formula & symmetry & system & functional & remark & result \\
\hline
Sc3Te2Se2(110) surface & C2/m, monoclinic & 11.1 Å film & r²SCAN & - & DOS within ~0.2 eV of E_F 0.304 states/eV per atom \\
MoRh4Pt4 & I4/mmm, tetragonal & - & DFT-LDA & - & DOS within ~0.2 eV of E_F 0.991 states/eV per atom \\
Mg2LaPd(110) surface & Cmcm, orthorhombic & 11.9 Å film & HSE & - & DOS within ~0.2 eV of E_F 0.619 states/eV per atom \\
VNiGe(100) surface & P2_1/m, monoclinic & 10.9 Å film & r2SCAN+rVV10 & - & DOS within ~0.2 eV of E_F 0.714 states/eV per atom \\
Y4SiGeS2 & I-4m2 & (100) surface, 5.6 Å film & r²SCAN & - & DOS within ~0.2 eV of E_F 0.050 states/eV per atom \\
Mn3Co5Ni2(110) surface & P4/mmm, tetragonal & 3.4 Å film & BEEF-vdW & not the ground state & DOS within ~0.2 eV of E_F 1.001 states/eV per atom; spin polarisation of the electronic states near the Fermi level -45.70 %; maximum atom-resolved spin moment 3.755 Bohr magnetons \\
IrRh3(110) surface & Pmmm, orthorhombic & 6.6 Å film & r2SCAN+SOC & - & DOS within ~0.2 eV of E_F 1.469 states/eV per atom \\
MnPd2Ga & - & (100) surface slab, about 8 Å thick ({110} on the underlying tetragonal axes) & DFT-LDA & doubtful & DOS within ~0.2 eV of E_F 0.602 states/eV per atom; spin polarisation of the electronic states near the Fermi level -10.56 % \\